Computed values

bare Pt(111), one impact of a neutral 14.3 eV Xe atom, incident at 45° from the normal, on a line that passes 0.70 Å from Pt at the top and 1.57 Å from Pt at the top, slab at 0 K, depths below the host's highest atom, negative above it
functional: r²SCAN molecular dynamics
remark: one trajectory, not a mean
Ek(projectile) at t = 90.5 fs: 5.99 eV
Ek(projectile) at t = 94.6 fs: 4.35 eV
Ek(projectile) at t = 141.6 fs: 5.41 eV
Ek(projectile) at t = 187.1 fs: 5.59 eV
Ek(projectile) at t = 209.8 fs: 5.55 eV
Ek(projectile) at t = 255.5 fs: 5.47 eV

graphite(0001) surface, one impact of a neutral 5 eV Ar atom, incidence angle 60° from the surface normal, impact parameters 1.79 and 1.37 Å to two top-layer C atoms, slab at 0 K, depth measured from the topmost host atom, positive inward
functional: r²SCAN molecular dynamics
remark: the total energy wasn't well conserved; one trajectory, not a mean
Ek(projectile) at t = 72.8 fs: 3.54 eV
Ek(projectile) at t = 88.4 fs: 3.64 eV
Ek(projectile) at t = 119.6 fs: 3.79 eV
Ek(projectile) at t = 135.2 fs: 3.82 eV
Ek(projectile) at t = 150.7 fs: 3.84 eV
Ek(projectile) at t = 181.9 fs: 3.84 eV

clean W(110), one impact of a neutral 25 eV Ar atom, normally incident, aimed 1.57 Å from one top-layer W atom and 1.69 Å from another, substrate temperature 0 K, depths relative to the highest substrate atom, negative above it
functional: r²SCAN molecular dynamics
remark: one trajectory, not a mean
Ek(projectile) at t = 35 fs: 5.87 eV
Ek(projectile) at t = 61.9 fs: 2.30 eV
Ek(projectile) at t = 78.2 fs: 4.50 eV
Ek(projectile) at t = 91.7 fs: 5.12 eV
Ek(projectile) at t = 117.5 fs: 5.26 eV
Ek(projectile) at t = 130.5 fs: 5.23 eV

Cl/Si(100) at a coverage of 10.2 atoms/nm² (starting from the clean p(2×2) buckled-dimer surface), one impact of a neutral 25 eV Ar atom, incident along the normal, aimed at a point 0.1 Å from the highest atom, which is Cl, on a line that passes 0.10 Å from Cl 1.0 Å above the top and 1.68 Å from Si at the top, slab at 0 K, depths below the host's highest atom, negative above it
functional: r²SCAN molecular dynamics
remark: one trajectory, not a mean
Ek(projectile) at t = 86.1 fs: 0.03 eV
Ek(projectile) at t = 127 fs: 0.05 eV
Ek(projectile) at t = 211 fs: 0.05 eV
Ek(projectile) at t = 295 fs: 0.07 eV
Ek(projectile) at t = 337 fs: 0.08 eV
Ek(projectile) at t = 421 fs: 0.12 eV

surface-fluorinated monoclinic HfO2(-111) (F areal density 18.3 nm⁻²), one impact of a neutral 5 eV Cl atom, projectile launched perpendicular to the surface, aimed to miss fluorine at height 1.0 Å by 1.14 Å and hafnium at depth 0.5 Å by 1.30 Å, 0 K substrate, negative depths lie above the highest host atom
functional: r²SCAN molecular dynamics
remark: the total energy wasn't well conserved; one trajectory, not a mean
Ek(projectile) at t = 1.3 fs: 5.05 eV
Ek(projectile) at t = 13.3 fs: 5.07 eV
Ek(projectile) at t = 25.4 fs: 4.69 eV
Ek(projectile) at t = 36.8 fs: 3.05 eV
Ek(projectile) at t = 39 fs: 2.74 eV
Ek(projectile) at t = 60.8 fs: 1.20 eV